According to r2SCAN+rVV10, a-Se-Ge-Sb (35 at.% Ge and 21 at.% Sb, balance Se) (remark: a learned potential made the glass; its conductivities tend to be high) has a minimum thermal conductivity at 300 K (Cahill-Pohl model) of 0.33 W/mK, a Cahill-Pohl minimum thermal conductivity at high temperature of 0.33 W/mK, a speed of sound (longitudinal) of 2.67 km s⁻¹ and a transverse sound speed c_T of 1.46 km s⁻¹.

According to r2SCAN+rVV10, a-B0.792N0.208:H (23 at.% H, mass density 2.078 g cm⁻³) (remark: a learned potential made the glass) has a minimum thermal conductivity at 300 K (Cahill-Pohl model) of 1.9 W/mK, a Cahill-Pohl minimum thermal conductivity at high temperature of 3.6 W/mK, a speed of sound (longitudinal) of 11.0 km s⁻¹ and a transverse sound speed c_T of 6.49 km s⁻¹.

At the r2SCAN+rVV10 level, a-Ti-Zr-Pb-O (cation ratio Ti:Zr:Pb = 57:23:20) (remark: a learned potential made the glass) shows a minimum thermal conductivity at 300 K (Cahill-Pohl model) of 0.91 W/mK, a Cahill-Pohl minimum thermal conductivity at high temperature of 1.0 W/mK, a speed of sound (longitudinal) of 4.94 km s⁻¹ and a transverse sound speed c_T of 2.57 km s⁻¹.

At the r2SCAN+rVV10 level, a-Si-Bi-O (cation ratio Si:Bi = 61:39) (remark: a learned potential made the glass) shows a minimum thermal conductivity at 300 K (Cahill-Pohl model) of 0.65 W/mK, a Cahill-Pohl minimum thermal conductivity at high temperature of 0.68 W/mK, a speed of sound (longitudinal) of 3.42 km s⁻¹ and a transverse sound speed c_T of 2.05 km s⁻¹.

At the r2SCAN+rVV10 level, a-Hf-Al-O (cation ratio Hf:Al = 62:38) (remark: a learned potential made the glass) shows a minimum thermal conductivity at 300 K (Cahill-Pohl model) of 1.0 W/mK, a Cahill-Pohl minimum thermal conductivity at high temperature of 1.2 W/mK, a speed of sound (longitudinal) of 5.24 km s⁻¹ and a transverse sound speed c_T of 2.75 km s⁻¹.

According to r2SCAN+rVV10, a-Si20.2La11.2Zr7.4O39.8N21.4 (remark: a learned potential made the glass) has a minimum thermal conductivity at 300 K (Cahill-Pohl model) of 1.0 W/mK, a Cahill-Pohl minimum thermal conductivity at high temperature of 1.2 W/mK, a speed of sound (longitudinal) of 5.81 km s⁻¹ and a transverse sound speed c_T of 3.09 km s⁻¹.

At the r2SCAN+rVV10 level, amorphous C61H39 at 1.629 g/cm³ (remark: a learned potential made the glass) shows a minimum thermal conductivity at 300 K (Cahill-Pohl model) of 1.7 W/mK, a Cahill-Pohl minimum thermal conductivity at high temperature of 2.3 W/mK, a speed of sound (longitudinal) of 7.75 km s⁻¹ and a transverse sound speed c_T of 4.30 km s⁻¹.

At the r2SCAN+rVV10 level, a-In-Ga-Sn-Zn-O (cation ratio In:Ga:Sn:Zn = 72:12:9:7) (remark: a learned potential made the glass) shows a minimum thermal conductivity at 300 K (Cahill-Pohl model) of 0.89 W/mK, a Cahill-Pohl minimum thermal conductivity at high temperature of 0.98 W/mK, a speed of sound (longitudinal) of 4.88 km s⁻¹ and a transverse sound speed c_T of 2.49 km s⁻¹.

At the r2SCAN+rVV10 level, a-Al-Ti-Sc-O (cation ratio Al:Ti:Sc = 56:29:15) (remark: a learned potential made the glass) shows a minimum thermal conductivity at 300 K (Cahill-Pohl model) of 1.3 W/mK, a Cahill-Pohl minimum thermal conductivity at high temperature of 1.7 W/mK, a speed of sound (longitudinal) of 7.33 km s⁻¹ and a transverse sound speed c_T of 3.94 km s⁻¹.

According to r2SCAN+rVV10, a-Si28.5Mg16O20.5N35 (remark: a learned potential made the glass) has a minimum thermal conductivity at 300 K (Cahill-Pohl model) of 1.4 W/mK, a Cahill-Pohl minimum thermal conductivity at high temperature of 2.0 W/mK, a speed of sound (longitudinal) of 8.46 km s⁻¹ and a transverse sound speed c_T of 4.78 km s⁻¹.

According to r2SCAN+rVV10, a-AsTe (remark: a learned potential made the glass; its conductivities tend to be high) has a minimum thermal conductivity at 300 K (Cahill-Pohl model) of 0.26 W/mK, a Cahill-Pohl minimum thermal conductivity at high temperature of 0.26 W/mK, a speed of sound (longitudinal) of 2.24 km s⁻¹ and a transverse sound speed c_T of 1.20 km s⁻¹.

At the r2SCAN+rVV10 level, amorphous La65Al35 oxide (remark: a learned potential made the glass) shows a minimum thermal conductivity at 300 K (Cahill-Pohl model) of 0.81 W/mK, a Cahill-Pohl minimum thermal conductivity at high temperature of 0.89 W/mK, a speed of sound (longitudinal) of 4.90 km s⁻¹ and a transverse sound speed c_T of 2.47 km s⁻¹.

At the r2SCAN+rVV10 level, amorphous Al40Hf30Si30 oxide (remark: a learned potential made the glass) shows a minimum thermal conductivity at 300 K (Cahill-Pohl model) of 1.0 W/mK, a Cahill-Pohl minimum thermal conductivity at high temperature of 1.2 W/mK, a speed of sound (longitudinal) of 5.45 km s⁻¹ and a transverse sound speed c_T of 3.01 km s⁻¹.

At the r2SCAN+rVV10 level, a-ITZO (In:Sn:Zn = 38:36:26) (remark: a learned potential made the glass) shows a minimum thermal conductivity at 300 K (Cahill-Pohl model) of 0.92 W/mK, a Cahill-Pohl minimum thermal conductivity at high temperature of 1.0 W/mK, a speed of sound (longitudinal) of 5.02 km s⁻¹ and a transverse sound speed c_T of 2.53 km s⁻¹.

According to r2SCAN+rVV10, a-Si-Ge-Ti-Ba-O (cation ratio Si:Ge:Ti:Ba = 50:22:22:6) (remark: a learned potential made the glass) has a minimum thermal conductivity at 300 K (Cahill-Pohl model) of 0.86 W/mK, a Cahill-Pohl minimum thermal conductivity at high temperature of 0.94 W/mK, a speed of sound (longitudinal) of 4.67 km s⁻¹ and a transverse sound speed c_T of 2.74 km s⁻¹.

According to r2SCAN+rVV10, a-Se-Ga-Ge (28 at.% Ga and 28 at.% Ge, balance Se) (remark: a learned potential made the glass; its conductivities tend to be high) has a minimum thermal conductivity at 300 K (Cahill-Pohl model) of 0.45 W/mK, a Cahill-Pohl minimum thermal conductivity at high temperature of 0.46 W/mK, a speed of sound (longitudinal) of 3.37 km s⁻¹ and a transverse sound speed c_T of 1.93 km s⁻¹.